Within DFT-r2SCAN, La<sub>2</sub>Cu<sub>17</sub> (R-3m) is found to have a ρ of 8.46 g/cm3, a decomposition energy (negative if stable) of 16 meV per atom, a cohesive energy (E<sub>coh</sub>) of 3.98 eV/atom and a density of states at the Fermi energy of 0.50 per eV per atom.

Within DFT-HSE06, GaP (P6<sub>4</sub>22) is found to have a computed E<sub>g</sub>^dir of 1.46 eV. As measured, GaP (F-43m) has a smallest direct gap of 2.9 eV.

Within the RPA on formation and cohesion (on PBEsol's orbitals), LiPt2 (Fd-3m) is found to have a random-phase-approximation (RPA) formation energy of -0.34 eV/atom.

NaCrP<sub>2</sub>S<sub>6</sub> (C2/c) was studied in r2SCAN+rVV10, where its formation energy equals -0.69 eV/atom.

CsSrOsO4 (P4/nmm) was studied in DFT-r2SCAN, where its V/N equals 15.8 A^3/atom.

Within r2SCAN+rVV10, NaPbBiCl<sub>6</sub> (P-6) is found to have a formation energy of -1.50 eV/atom.

LaBiV<sub>2</sub>O<sub>8</sub> (I-4m2) was studied in r2SCAN+rVV10, where its magnetic moment per atom equals 0.00 μB per atom.

CsC2N3 (P-62m) was studied in DFT-HSE06, where its computed VBM–CBM gap equals 4.10 eV.

MgAl2S4 (R3m) was studied in DFT-r2SCAN, where its ρ equals 2.61 g/cm3 and its cohesive energy (E<sub>coh</sub>) equals 4.31 eV/atom.

RbRuBr<sub>6</sub> (R-3m) (gap: HSE06, wavelength: 589, thickness: 500) was studied in r2SCAN+rVV10 with independent particles and HSE06's gap, at long wavelengths, where its independent-particle refractive index in the long-wavelength limit equals 2.87 and its long-wavelength birefringence in the independent-particle approximation equals 0.177.

Within DFT-r2SCAN, AgNO<sub>3</sub> (Pnma) is found to have a formation energy of -0.26 eV/atom. When AgNO3 (Pbca) is measured, the formation enthalpy is -124 kJ/mol (298 K).

Within r2SCAN+rVV10, GdBiSe<sub>3</sub> (R3c) is found to have a relative Bi(s) contribution to the VB-edge states of 5 %.

SrCu<sub>2</sub>SiTe<sub>4</sub> (I-42m) was studied in HSEsol, where its magnetic moment per atom equals 0.00 μB per atom.

RbCu<sub>2</sub>VO<sub>5</sub> (P4mm) was studied in DFT-r2SCAN, where its magnetic moment per atom equals 0.00 μB per atom.

Within DFT-r2SCAN, SrPd<sub>2</sub>Cd (R-3m) is found to have a formation energy of -0.60 eV/atom.

LiMg<sub>3</sub>Mn<sub>2</sub>Te<sub>6</sub> (P1) was studied in DFT-r2SCAN, where its largest site-resolved magnetic moment equals 4.42 μ_B, its magnetisation μ<sub>0M</sub> equals 0.00 T and its FM stabilisation energy against the most favourable competing order equals -27 meV per magnetic atom.

Within r2SCAN+rVV10, RbLiSiP<sub>2</sub> (P2<sub>1</sub>/c) is found to have a magnetic moment per atom of 0.00 μB per atom.

Within r2SCAN+U, NaLiV<sub>2</sub>O<sub>4</sub> (Amm2) is found to have a ρ of 4.13 g/cm3.

FeSbO4 (I41md) was studied in r2SCAN+rVV10, where its ρ equals 6.10 g/cm3, its decomposition energy (negative if stable) equals -76 meV per atom and its cohesive energy (E<sub>coh</sub>) equals 4.86 eV/atom. When FeSbO4 (rutile, P42/mnm) is measured, the density is 6 g/cm³ (powder).

TlMn<sub>3</sub>O<sub>6</sub> (C2/m) was studied in r2SCAN+rVV10, where its formation energy equals -1.72 eV/atom.

Within DFT-r2SCAN, Na<sub>2</sub>PdP (R3m) is found to have a magnetic moment per atom of 0.00 μB per atom.

Sc<sub>2</sub>Hf<sub>5</sub>O<sub>13</sub> (C2/m) was studied in DFT-PBE, where its magnetic moment per atom equals 0.00 μB per atom.

Within HSE06 with spin-orbit coupling, TlLuMg<sub>3</sub>S<sub>5</sub> (P2/m) is found to have a computed VBM–CBM gap of 2.23 eV.

Within r2SCANh, NaLaOS (P4/nmm) is found to have a V/N of 19.8 A^3/atom.